Relaxed structures from a DFT study of In on Al's site near the interface of amorphous Al2O3 on bixbyite In2O3(001)

They can include metastable forms and reference structures, such as a clean host or a free molecule. Learned potentials proposed many of the starting structures, and made any amorphous part.

A periodic cell (Al43In49O138), relaxed in r2SCAN:
230
Lattice="10.1571 0 0 0 10.1571 0 0 0 26.5713" pbc="T T T"
O 9.531 3.171 0.039
O 1.868 4.502 0.21
O 6.326 3.842 0.262
O 3.828 9.375 0.378
In 2.623 7.706 0.995
In 0.199 9.814 1.05
In 7.829 2.604 1.146
In 0.014 4.927 1.076
In 2.615 2.769 1.231
In 7.643 7.739 1.164
In 5.232 0.479 1.308
In 5.378 5.353 1.374
O 9.285 1.2 2.116
O 1.151 6.404 2.147
O 6.298 9.026 2.139
O 4.115 3.987 2.243
O 3.992 6.739 2.353
O 1.685 9.142 2.426
O 8.68 4.098 2.492
O 6.808 6.327 2.543
O 9.066 8.644 2.486
O 3.602 1.308 2.562
O 6.454 1.665 2.659
O 1.308 3.624 2.671
In 2.609 5.212 3.335
In 7.811 0.087 3.35
In 9.937 2.651 3.693
In 0.462 7.747 3.67
In 5.497 7.733 3.69
In 4.872 2.644 3.773
In 2.624 0.136 4.01
In 7.782 5.202 4.088
O 1.32 1.699 4.839
O 6.411 3.659 4.82
O 9.087 6.797 4.813
O 3.98 8.71 4.756
O 8.714 1.254 4.884
O 3.629 4.123 4.915
O 1.709 6.347 4.888
O 6.765 9.168 4.863
O 6.304 6.42 5.244
O 1.226 9.099 5.226
O 4.066 1.318 5.292
O 9.191 4.017 5.273
In 0.135 0.493 6.24
In 2.663 2.696 6.239
In 7.753 2.686 6.24
In 5.199 4.885 6.245
In 0.141 5.578 6.239
In 2.656 7.77 6.227
In 7.738 7.769 6.225
In 5.209 9.959 6.217
O 6.317 1.359 7.184
O 1.256 4.046 7.207
O 4.089 6.438 7.193
O 9.165 9.115 7.177
O 3.627 9.204 7.542
O 1.702 1.277 7.585
O 9.101 1.728 7.649
O 6.788 4.129 7.554
O 8.722 6.36 7.556
O 6.397 8.751 7.625
O 4.012 3.661 7.676
O 1.324 6.814 7.653
In 7.738 0.168 8.41
In 2.677 5.247 8.439
In 0.49 2.707 8.77
In 5.566 2.713 8.784
In 4.854 7.797 8.755
In 9.944 7.795 8.768
In 2.678 0.175 9.109
In 7.762 5.258 9.096
O 6.418 6.844 9.832
O 6.79 1.296 9.942
O 4.012 1.742 9.921
O 9.114 3.683 9.857
O 1.327 8.774 9.876
O 8.721 9.229 9.934
O 1.71 4.138 9.977
O 3.63 6.396 9.958
O 6.369 4.08 10.299
O 9.19 6.454 10.329
O 4.097 9.168 10.31
O 1.255 1.381 10.354
In 5.196 0.551 11.33
In 2.687 2.699 11.343
In 7.791 2.732 11.275
In 0.144 4.903 11.295
In 5.258 5.631 11.278
In 2.686 7.842 11.294
In 7.727 7.819 11.284
In 0.121 10.021 11.303
O 4.148 4.054 12.139
O 6.289 9.162 12.238
O 1.239 6.457 12.324
O 9.181 1.398 12.365
O 6.431 1.845 12.63
O 8.758 4.146 12.625
O 6.809 6.39 12.601
O 9.097 8.803 12.637
O 1.699 9.224 12.635
O 1.367 3.679 12.734
O 4.047 6.907 12.666
O 3.652 1.328 12.83
In 7.676 0.171 13.443
In 2.753 5.293 13.351
In 0.407 7.776 13.78
In 4.951 2.765 13.862
In 10.001 2.766 13.905
In 5.524 7.776 13.935
In 7.891 5.347 14.14
In 2.599 0.092 14.262
O 3.862 4.28 14.771
O 8.927 7.025 14.853
O 6.989 8.999 14.892
O 1.102 1.459 15.029
O 4.19 9.077 15.015
O 6.759 3.628 15.096
O 8.715 1.184 15.189
O 5.862 1.286 15.204
O 2.244 6.349 15.188
O 9.378 4.223 15.317
O 6.137 6.198 15.261
O 1.145 8.954 15.387
Al 7.301 2.067 15.799
Al 8.014 8.104 15.948
Al 0.02 0.231 16.047
Al 4.826 0.186 16.086
O 3.39 1.224 16.212
Al 3.128 4.981 16.244
Al 6.087 4.8 16.277
O 1.662 3.934 16.352
Al 1.782 7.37 16.588
Al 1.963 2.156 16.671
Al 0.126 4.843 16.678
O 9.184 9.108 16.869
O 4.67 4.142 17.09
O 0.228 6.579 17.106
O 7.479 4.946 17.437
O 7.094 7.647 17.375
O 0.677 1.145 17.468
O 7.369 2.152 17.567
O 2.932 6.187 17.592
O 5.623 9.992 17.598
O 1.579 8.585 17.915
O 9.842 4.02 18.268
Al 9.986 8.192 18.256
O 2.485 2.828 18.417
Al 8.085 3.559 18.449
Al 4.205 3.267 18.539
Al 7.628 6.38 18.458
Al 5.941 8.417 18.603
Al 6.573 0.932 18.717
O 4.241 8.063 19.036
Al 0.855 0.795 19.203
Al 1.145 3.657 19.323
O 9.07 7 19.334
Al 2.675 8.783 19.271
O 5.094 1.92 19.379
Al 3.327 6.188 19.37
O 6.375 6.85 19.535
O 9.86 9.607 19.516
O 6.929 9.55 19.582
O 2.549 0.347 19.666
O 4.293 4.575 19.654
O 7.184 4.012 19.853
O 7.838 1.572 20.066
O 0.362 2.252 20.12
O 1.924 4.953 20.213
O 2.125 7.444 20.244
Al 8.393 9.933 20.571
Al 3.947 1.103 20.751
Al 6.523 2.692 20.927
Al 9 6.949 21.125
In 6.136 5.825 21.226
O 3.994 6.26 21.23
Al 9.211 2.343 21.449
Al 3.737 4.255 21.399
O 3.08 2.535 21.491
O 5.546 1.305 21.715
Al 1.928 6.235 21.655
O 8.237 8.457 21.665
O 3.686 9.666 21.755
O 5.481 3.961 21.94
O 9.252 0.624 21.961
O 8.054 5.723 21.971
O 0.222 6.329 21.964
Al 4.007 7.908 21.983
O 7.721 2.863 22.253
O 0.072 3.551 22.359
O 5.649 7.778 22.563
O 2.549 4.697 22.743
Al 1.736 2.968 22.764
O 2.544 7.49 22.874
O 1.479 1.07 22.989
Al 9.642 5.147 23.145
Al 7.192 8.366 23.11
Al 2.907 0.083 23.217
Al 10.152 0.149 23.383
Al 5.746 1.13 23.445
Al 6.909 3.955 23.385
O 0.126 8.649 23.948
O 6.96 10 23.915
O 6.058 5.437 24.056
O 4.15 0.891 24.164
O 6.145 2.614 24.321
O 8.366 4.61 24.311
O 7.978 7.407 24.368
O 0.684 6.002 24.513
Al 1.769 7.723 24.482
O 1.52 3.189 24.552
O 2.506 9.36 24.653
O 9.433 1.071 24.777
Al 2.172 4.859 25.057
Al 4.721 5.969 25.069
Al 7.449 5.901 25.192
O 4.026 4.355 25.335
Al 9.523 7.7 25.344
Al 7.914 0.292 25.381
O 3.103 6.667 25.354
Al 0.401 2.264 25.556
Al 5.175 3.061 25.717
Al 3.196 0.402 25.79
O 5.963 6.566 26.275
O 0.918 8.061 26.32
O 8.644 9.096 26.295
O 6.895 1.054 26.546
O 1.54 1.162 26.512
O 4.134 1.864 26.522
O 8.742 6.347 26.529

A periodic cell (Al43In49O138, charge +1, net moment 1 μB), relaxed in r2SCAN:
230
Lattice="10.1571 0 0 0 10.1571 0 0 0 26.5713" pbc="T T T"
O 9.663 3.178 0.027
O 8.796 6.293 0.006
O 6.669 4.077 0.099
O 2.119 4.525 0.171
O 3.894 9.329 0.342
In 0.179 4.92 1.029
In 2.628 7.705 0.991
In 0.211 9.779 1.081
In 7.944 2.677 1.189
In 2.741 2.752 1.199
In 5.307 5.388 1.204
In 7.627 7.696 1.197
In 5.261 0.478 1.318
O 9.323 1.202 2.097
O 1.209 6.393 2.133
O 4.247 3.96 2.209
O 6.329 9.05 2.152
O 3.998 6.734 2.324
O 1.719 9.122 2.421
O 8.805 4.13 2.494
O 6.763 6.273 2.513
O 9.09 8.624 2.485
O 3.659 1.289 2.558
O 6.519 1.697 2.62
O 1.397 3.61 2.607
In 2.68 5.201 3.324
In 7.846 0.093 3.357
In 10.013 2.671 3.693
In 0.495 7.725 3.675
In 5.52 7.708 3.683
In 4.938 2.64 3.778
In 2.666 0.126 4.011
In 7.807 5.2 4.059
O 4.011 8.695 4.746
O 1.37 1.699 4.826
O 6.463 3.655 4.823
O 9.112 6.788 4.801
O 8.768 1.262 4.866
O 3.677 4.112 4.894
O 1.745 6.331 4.872
O 6.796 9.162 4.854
O 6.337 6.414 5.236
O 1.26 9.095 5.214
O 4.108 1.311 5.28
O 9.232 4.016 5.262
In 0.17 0.488 6.235
In 2.705 2.692 6.238
In 7.797 2.687 6.24
In 5.239 4.884 6.246
In 0.169 5.571 6.237
In 2.687 7.761 6.224
In 7.768 7.764 6.22
In 5.244 9.95 6.214
O 6.351 1.355 7.172
O 1.29 4.04 7.207
O 4.117 6.43 7.192
O 9.194 9.112 7.168
O 3.653 9.201 7.535
O 1.731 1.276 7.576
O 9.135 1.724 7.644
O 6.82 4.122 7.557
O 8.748 6.354 7.552
O 1.351 6.809 7.646
O 6.425 8.743 7.622
O 4.043 3.658 7.667
In 7.765 0.164 8.403
In 2.703 5.241 8.442
In 0.512 2.707 8.769
In 5.591 2.707 8.778
In 4.877 7.795 8.754
In 9.966 7.788 8.762
In 2.697 0.175 9.102
In 7.78 5.257 9.097
O 6.434 6.837 9.833
O 6.811 1.296 9.932
O 4.026 1.754 9.928
O 9.133 3.683 9.864
O 1.345 8.771 9.871
O 8.74 9.221 9.927
O 1.727 4.138 9.989
O 3.653 6.39 9.963
O 1.271 1.379 10.349
O 6.374 4.08 10.306
O 9.208 6.448 10.329
O 4.104 9.167 10.305
In 5.206 0.553 11.314
In 7.806 2.738 11.271
In 0.157 4.901 11.307
In 5.269 5.631 11.288
In 2.696 7.839 11.288
In 7.743 7.807 11.278
In 0.134 10.015 11.29
In 2.686 2.702 11.351
O 4.143 4.066 12.186
O 6.297 9.157 12.203
O 1.26 6.453 12.318
O 9.205 1.405 12.354
O 6.433 1.843 12.609
O 8.772 4.149 12.649
O 6.817 6.389 12.61
O 9.113 8.793 12.63
O 1.699 9.22 12.641
O 4.04 6.91 12.683
O 3.63 1.347 12.845
O 1.387 3.683 12.78
In 7.695 0.175 13.384
In 2.753 5.31 13.395
In 4.944 2.794 13.822
In 0.426 7.761 13.777
In 9.991 2.77 13.925
In 5.519 7.795 13.919
In 7.889 5.348 14.169
In 2.55 0.112 14.261
O 6.982 9.029 14.831
O 3.979 4.421 14.855
O 8.947 7.024 14.864
O 4.152 9.105 14.997
O 1.069 1.463 15.091
O 6.724 3.612 15.051
O 8.683 1.179 15.166
O 5.785 1.318 15.17
O 2.064 6.317 15.223
O 6.142 6.224 15.268
O 9.361 4.205 15.368
O 1.117 8.951 15.415
Al 7.253 2.038 15.769
Al 8.016 8.149 15.875
Al 4.749 0.237 16.051
Al 10.138 0.232 16.076
Al 5.92 4.755 16.172
O 3.328 1.242 16.304
Al 3.08 5.011 16.295
O 1.651 3.935 16.428
Al 1.681 7.407 16.624
Al 0.1 4.833 16.732
Al 1.892 2.146 16.763
O 9.134 9.119 16.873
O 4.603 4.119 17.185
O 0.141 6.563 17.237
O 7.403 4.893 17.338
O 7.08 7.743 17.289
O 0.575 1.142 17.535
O 7.349 2.086 17.54
O 5.623 10.03 17.499
O 2.992 6.299 17.557
O 1.385 8.614 17.957
Al 8.031 3.534 18.34
O 9.793 4.004 18.333
Al 7.413 6.371 18.259
Al 9.8 8.137 18.297
Al 5.8 8.457 18.402
O 2.377 2.81 18.529
Al 4.098 3.234 18.608
Al 6.523 0.865 18.703
O 5.793 6.578 18.942
O 4.099 8.309 18.903
Al 3.743 6.48 19.243
Al 0.666 0.714 19.265
Al 2.489 8.772 19.287
O 4.976 1.84 19.409
O 8.672 6.92 19.429
Al 1.044 3.586 19.464
O 6.771 9.389 19.553
O 9.679 9.496 19.602
O 7.003 3.814 19.708
O 4.077 4.585 19.738
O 2.35 0.287 19.796
O 7.666 1.384 20.07
O 2.074 7.248 20.064
O 0.203 2.18 20.196
In 5.974 5.412 20.64
Al 8.171 9.832 20.642
O 1.754 4.67 20.665
Al 3.883 0.975 20.768
Al 6.461 2.51 20.921
O 4.279 6.562 21.106
Al 8.566 6.815 21.261
Al 1.567 6.287 21.443
Al 3.562 4.11 21.485
Al 9.251 2.257 21.63
O 3.025 2.362 21.566
O 5.512 1.15 21.74
O 7.858 8.377 21.791
O 3.654 9.524 21.8
O 5.372 3.823 21.878
O 9.121 0.513 22.039
O 7.422 5.722 22.001
O 10.03 6.163 21.984
O 7.728 2.932 22.12
Al 3.934 7.808 22.236
O 0.138 3.375 22.607
O 2.317 7.303 22.755
Al 1.819 2.794 22.931
O 1.409 0.934 23.026
O 2.772 4.456 23.06
Al 2.873 0.019 23.226
Al 6.864 4.111 23.181
Al 10.084 0.031 23.426
Al 9.858 4.966 23.394
Al 6.986 8.274 23.36
Al 5.697 1.116 23.475
O 5.233 7.776 23.493
O 0.048 8.523 23.969
O 6.889 9.979 24.022
O 4.086 0.873 24.165
O 6.193 2.633 24.196
O 8.347 4.615 24.228
O 5.934 5.282 24.277
O 0.83 5.806 24.521
O 7.885 7.279 24.482
Al 1.71 7.59 24.484
O 2.528 9.22 24.619
O 1.689 3.006 24.701
O 9.449 1.011 24.827
Al 4.906 6.604 24.878
Al 2.439 4.768 24.952
O 3.174 6.639 25.25
Al 7.881 0.348 25.422
Al 7.438 5.659 25.402
Al 9.403 7.719 25.416
Al 0.477 2.146 25.611
O 4.267 4.361 25.584
Al 3.229 0.343 25.77
Al 5.492 2.995 25.758
O 6.019 6.762 26.315
O 0.886 7.983 26.301
O 8.573 9.125 26.338
O 1.604 1.043 26.547
O 6.87 1.29 26.478
O 4.258 1.857 26.502

A periodic cell (Al43In49O138, charge +2), relaxed in r2SCAN:
230
Lattice="10.1571 0 0 0 10.1571 0 0 0 26.5713" pbc="T T T"
O 2.798 4.387 0.02
O 9.719 3.229 0.06
O 6.607 4.01 0.175
O 3.9 9.29 0.332
In 2.639 7.706 0.993
In 10.141 4.964 1.117
In 0.205 9.76 1.078
In 7.932 2.636 1.206
In 5.324 5.358 1.248
In 7.595 7.695 1.189
In 5.274 0.422 1.336
In 2.764 2.588 1.292
O 1.228 6.33 2.039
O 9.331 1.193 2.084
O 6.327 9.02 2.178
O 4.256 3.898 2.255
O 3.993 6.699 2.323
O 1.715 9.088 2.419
O 1.368 3.627 2.455
O 8.757 4.103 2.523
O 6.777 6.26 2.531
O 9.093 8.598 2.472
O 3.692 1.199 2.6
O 6.529 1.651 2.633
In 2.705 5.157 3.319
In 7.859 0.062 3.383
In 10.022 2.653 3.691
In 0.497 7.7 3.667
In 5.527 7.681 3.713
In 4.963 2.6 3.82
In 2.671 0.08 4.054
In 7.792 5.191 4.107
O 1.39 1.702 4.788
O 6.471 3.634 4.843
O 1.74 6.311 4.821
O 9.117 6.773 4.795
O 4.012 8.66 4.755
O 8.787 1.248 4.862
O 3.672 4.085 4.906
O 6.8 9.138 4.866
O 9.25 3.997 5.249
O 1.253 9.072 5.214
O 4.108 1.283 5.301
O 6.338 6.394 5.258
In 0.174 0.475 6.243
In 0.173 5.554 6.243
In 2.689 7.735 6.232
In 7.776 7.751 6.243
In 5.251 9.932 6.242
In 2.71 2.675 6.258
In 7.81 2.673 6.26
In 5.238 4.863 6.274
O 6.362 1.343 7.174
O 1.295 4.026 7.206
O 4.114 6.414 7.194
O 9.2 9.1 7.169
O 8.755 6.335 7.547
O 3.651 9.183 7.533
O 1.732 1.257 7.564
O 9.146 1.71 7.643
O 6.83 4.111 7.561
O 1.351 6.791 7.629
O 6.429 8.729 7.632
O 4.048 3.643 7.676
In 7.769 0.154 8.418
In 2.706 5.228 8.455
In 0.514 2.698 8.78
In 5.598 2.697 8.795
In 4.878 7.784 8.768
In 9.974 7.777 8.77
In 2.702 0.165 9.107
In 7.784 5.249 9.108
O 6.44 6.829 9.834
O 6.817 1.289 9.936
O 4.026 1.744 9.928
O 9.136 3.676 9.864
O 1.353 8.761 9.864
O 8.749 9.211 9.927
O 1.727 4.127 9.988
O 3.655 6.383 9.964
O 1.277 1.37 10.342
O 6.377 4.074 10.309
O 9.213 6.441 10.325
O 4.11 9.161 10.304
In 5.206 0.548 11.323
In 7.811 2.736 11.28
In 0.161 4.897 11.312
In 5.276 5.627 11.298
In 2.7 7.837 11.293
In 7.747 7.804 11.284
In 0.139 10.011 11.293
In 2.689 2.695 11.357
O 4.144 4.063 12.186
O 6.301 9.155 12.203
O 1.262 6.453 12.313
O 9.212 1.405 12.352
O 6.435 1.842 12.61
O 8.775 4.151 12.649
O 6.822 6.388 12.61
O 9.117 8.792 12.629
O 1.704 9.221 12.637
O 4.046 6.911 12.682
O 3.636 1.347 12.845
O 1.391 3.683 12.778
In 7.7 0.18 13.385
In 2.756 5.312 13.392
In 4.95 2.799 13.824
In 0.43 7.759 13.777
In 9.992 2.775 13.927
In 5.519 7.804 13.922
In 7.896 5.356 14.171
In 2.553 0.115 14.259
O 6.982 9.042 14.831
O 3.995 4.443 14.852
O 8.95 7.033 14.867
O 6.73 3.625 15.05
O 4.154 9.117 15.004
O 1.077 1.472 15.086
O 8.688 1.192 15.165
O 5.791 1.333 15.176
O 2.059 6.327 15.214
O 6.153 6.244 15.269
O 9.366 4.215 15.369
O 1.119 8.961 15.407
Al 7.26 2.053 15.773
Al 8.014 8.159 15.872
Al 10.14 0.243 16.069
Al 4.752 0.254 16.054
Al 5.914 4.769 16.158
O 3.334 1.262 16.31
Al 3.085 5.03 16.288
O 1.659 3.951 16.427
Al 1.687 7.428 16.611
Al 0.109 4.854 16.724
Al 1.892 2.16 16.753
O 9.136 9.131 16.868
O 4.603 4.134 17.177
O 0.151 6.582 17.236
O 7.392 4.91 17.34
O 7.076 7.767 17.29
O 0.572 1.161 17.526
O 7.361 2.104 17.549
O 3.005 6.327 17.543
O 5.625 10.06 17.507
O 1.389 8.64 17.942
Al 8.034 3.563 18.338
O 9.794 4.029 18.328
Al 7.407 6.391 18.252
Al 9.807 8.151 18.285
Al 5.806 8.488 18.401
O 2.375 2.819 18.529
Al 4.096 3.244 18.589
Al 6.534 0.893 18.706
O 5.793 6.601 18.95
O 4.108 8.334 18.91
Al 3.756 6.5 19.224
Al 0.665 0.731 19.251
Al 2.491 8.794 19.268
O 4.986 1.869 19.416
O 8.67 6.935 19.424
Al 1.037 3.596 19.452
O 6.78 9.422 19.553
O 9.684 9.51 19.598
O 7.027 3.83 19.729
O 4.078 4.599 19.716
O 2.35 0.306 19.787
O 2.07 7.27 20.044
O 7.679 1.412 20.105
O 0.194 2.193 20.185
In 5.973 5.425 20.637
Al 8.182 9.842 20.635
O 1.751 4.684 20.658
Al 3.868 0.99 20.752
Al 6.434 2.531 20.928
O 4.263 6.561 21.105
Al 8.556 6.828 21.246
Al 3.545 4.125 21.441
Al 1.546 6.311 21.404
Al 9.184 2.266 21.582
O 3.001 2.374 21.556
O 5.484 1.167 21.741
O 7.858 8.394 21.782
O 3.633 9.536 21.794
O 5.345 3.845 21.875
O 9.122 0.527 22.041
O 7.418 5.741 22.004
O 10.02 6.18 21.983
O 7.677 2.927 22.17
Al 3.915 7.819 22.218
O 0.101 3.382 22.572
O 2.292 7.307 22.737
Al 1.779 2.799 22.897
O 2.773 4.457 23.029
O 1.407 0.96 23.069
Al 2.871 0.036 23.22
Al 6.81 4.139 23.205
Al 6.97 8.307 23.332
Al 10.073 0.063 23.427
Al 9.818 4.963 23.364
Al 5.68 1.148 23.469
O 5.221 7.81 23.48
O 0.048 8.552 23.972
O 6.881 10.011 24.011
O 4.077 0.878 24.174
O 6.108 2.669 24.231
O 8.332 4.629 24.239
O 5.923 5.302 24.308
O 0.81 5.794 24.526
O 7.877 7.334 24.475
Al 1.697 7.614 24.458
O 2.537 9.214 24.608
O 1.632 3.087 24.686
O 9.441 1.037 24.846
Al 2.398 4.827 24.773
Al 4.915 6.633 24.857
O 3.163 6.605 25.174
Al 7.41 5.732 25.328
Al 7.872 0.356 25.411
Al 9.394 7.757 25.41
Al 0.479 2.167 25.608
Al 3.244 0.312 25.759
Al 5.485 2.917 25.839
O 4.104 4.352 25.812
O 6.004 6.766 26.333
O 0.886 7.984 26.291
O 8.564 9.143 26.343
O 1.613 1.053 26.54
O 6.852 1.292 26.469
O 4.255 1.78 26.535
O 8.765 6.311 26.563

A periodic cell (Al43In49O138, charge -1, net moment 1 μB), relaxed in r2SCAN:
230
Lattice="10.1571 0 0 0 10.1571 0 0 0 26.5713" pbc="T T T"
O 9.595 3.206 0.023
O 6.463 4.003 0.143
O 1.966 4.501 0.279
O 3.879 9.458 0.353
In 2.678 7.758 0.967
In 7.866 2.676 1.136
In 0.087 4.942 1.111
In 0.211 9.829 1.077
In 7.612 7.748 1.16
In 5.282 0.556 1.274
In 2.693 2.773 1.259
In 5.358 5.426 1.287
O 9.311 1.232 2.1
O 1.202 6.435 2.141
O 6.309 9.082 2.139
O 4.194 4.022 2.233
O 4.011 6.784 2.338
O 1.722 9.165 2.408
O 8.726 4.126 2.489
O 6.801 6.334 2.53
O 9.078 8.655 2.47
O 3.655 1.329 2.551
O 6.498 1.73 2.636
O 1.357 3.638 2.686
In 7.827 0.114 3.34
In 2.657 5.243 3.33
In 9.969 2.67 3.697
In 0.481 7.758 3.661
In 5.515 7.757 3.685
In 4.916 2.674 3.777
In 2.657 0.15 4.003
In 7.792 5.222 4.075
O 1.347 1.703 4.832
O 6.441 3.679 4.832
O 9.103 6.809 4.804
O 3.996 8.725 4.758
O 8.738 1.267 4.877
O 3.655 4.139 4.91
O 1.728 6.356 4.886
O 6.786 9.19 4.859
O 6.317 6.438 5.241
O 1.243 9.109 5.211
O 4.093 1.336 5.281
O 9.209 4.029 5.266
In 0.151 0.495 6.231
In 2.681 2.707 6.232
In 7.774 2.697 6.24
In 5.217 4.904 6.248
In 0.157 5.586 6.23
In 2.669 7.78 6.224
In 7.754 7.781 6.217
In 5.225 9.97 6.214
O 6.33 1.367 7.186
O 1.266 4.05 7.211
O 4.098 6.446 7.201
O 9.182 9.12 7.18
O 3.64 9.213 7.544
O 1.714 1.284 7.583
O 9.112 1.73 7.649
O 6.796 4.131 7.562
O 8.732 6.362 7.555
O 6.41 8.755 7.628
O 4.019 3.668 7.678
O 1.339 6.819 7.656
In 7.749 0.171 8.404
In 2.682 5.247 8.439
In 0.496 2.71 8.764
In 5.568 2.711 8.777
In 4.864 7.8 8.751
In 9.95 7.79 8.761
In 2.679 0.175 9.103
In 7.767 5.256 9.091
O 6.417 6.834 9.837
O 6.791 1.289 9.947
O 4.012 1.746 9.934
O 9.115 3.678 9.866
O 1.328 8.769 9.884
O 8.72 9.224 9.936
O 1.714 4.137 9.993
O 3.637 6.386 9.97
O 6.364 4.074 10.309
O 9.191 6.449 10.338
O 4.089 9.16 10.316
O 1.253 1.378 10.358
In 5.191 0.544 11.318
In 2.677 2.693 11.346
In 7.784 2.727 11.269
In 0.139 4.892 11.298
In 5.249 5.619 11.278
In 2.683 7.828 11.289
In 7.724 7.806 11.271
In 0.118 10.012 11.288
O 4.142 4.045 12.179
O 6.277 9.145 12.223
O 1.242 6.437 12.33
O 9.183 1.39 12.366
O 6.424 1.834 12.635
O 8.748 4.134 12.639
O 6.798 6.384 12.608
O 9.093 8.79 12.633
O 1.682 9.203 12.649
O 4.026 6.891 12.689
O 3.625 1.318 12.848
O 1.363 3.663 12.765
In 7.675 0.157 13.398
In 2.741 5.282 13.378
In 4.926 2.756 13.85
In 0.401 7.753 13.764
In 9.984 2.745 13.907
In 5.517 7.766 13.922
In 7.858 5.326 14.146
In 2.566 0.072 14.261
O 3.847 4.281 14.828
O 8.925 7.002 14.846
O 6.987 8.997 14.852
O 4.155 9.051 15.005
O 1.068 1.423 15.068
O 6.715 3.582 15.103
O 8.686 1.146 15.19
O 5.796 1.258 15.196
O 6.085 6.155 15.248
O 2.124 6.291 15.235
O 9.334 4.187 15.327
O 1.111 8.909 15.421
Al 7.251 2.002 15.781
Al 8.038 8.129 15.896
Al 4.768 0.161 16.076
Al 10.146 0.197 16.069
O 3.344 1.19 16.268
Al 5.998 4.752 16.253
Al 3.05 4.944 16.282
O 1.602 3.879 16.397
Al 1.662 7.341 16.626
Al 1.906 2.1 16.709
Al 0.067 4.799 16.691
O 9.161 9.092 16.903
O 4.62 4.102 17.156
O 0.096 6.532 17.181
O 7.094 7.67 17.276
O 7.438 4.897 17.396
O 0.622 1.091 17.515
O 7.326 2.047 17.552
O 2.816 6.131 17.626
O 5.577 9.931 17.562
O 1.467 8.534 17.982
O 9.76 3.943 18.265
Al 7.636 6.395 18.308
Al 9.884 8.152 18.345
Al 8.011 3.489 18.364
O 2.418 2.759 18.456
Al 5.826 8.337 18.501
Al 4.141 3.163 18.562
Al 6.531 0.812 18.716
O 4.121 8.032 18.963
Al 0.758 0.708 19.25
O 6.214 6.705 19.225
Al 1.058 3.591 19.32
Al 2.584 8.718 19.329
O 5.007 1.789 19.394
Al 3.188 6.155 19.404
O 8.916 6.954 19.443
O 6.822 9.39 19.564
O 9.746 9.532 19.591
O 7.001 3.775 19.734
O 4.156 4.487 19.705
O 2.449 0.267 19.759
O 7.73 1.381 20.084
O 0.281 2.19 20.142
O 1.771 4.939 20.168
O 2.004 7.365 20.273
Al 8.236 9.799 20.643
In 5.985 5.425 20.688
Al 3.926 0.968 20.773
Al 6.495 2.496 20.945
O 4.081 6.309 21.21
Al 8.697 6.788 21.273
Al 9.241 2.225 21.531
O 3.071 2.408 21.532
Al 3.705 4.121 21.464
Al 1.716 6.167 21.64
O 5.531 1.156 21.747
O 7.909 8.335 21.781
O 3.699 9.505 21.799
O 5.423 3.814 21.917
O 7.581 5.617 21.919
O 9.19 0.494 22.006
O 10.139 6.139 22.047
O 7.743 2.847 22.166
Al 3.949 7.757 22.228
O 0.111 3.384 22.467
O 2.47 4.636 22.635
Al 1.776 2.846 22.813
O 2.383 7.357 22.892
O 1.462 0.982 22.986
Al 2.914 0.029 23.224
Al 7.005 4.111 23.206
Al 6.975 8.25 23.341
Al 10.141 0.069 23.418
Al 9.957 4.946 23.41
O 5.252 7.678 23.441
Al 5.74 1.146 23.493
O 0.105 8.572 23.973
O 6.907 9.975 23.99
O 4.111 0.929 24.138
O 6.207 2.66 24.235
O 6.158 5.337 24.182
O 8.479 4.595 24.265
O 7.971 7.334 24.443
O 1.611 3.173 24.588
O 0.856 5.87 24.58
Al 1.758 7.7 24.563
O 2.512 9.344 24.664
O 9.47 1.056 24.79
Al 4.843 6.297 24.889
O 4.098 4.54 25.243
Al 2.317 4.869 25.175
Al 7.508 5.768 25.295
Al 7.919 0.332 25.394
O 3.152 6.782 25.444
Al 9.46 7.75 25.411
Al 0.455 2.25 25.58
Al 5.258 3.24 25.601
Al 3.232 0.465 25.77
O 6.024 6.699 26.28
O 0.895 8.058 26.324
O 8.618 9.128 26.311
O 6.941 1.141 26.544
O 1.594 1.167 26.514
O 4.214 1.993 26.451
O 8.8 6.329 26.566
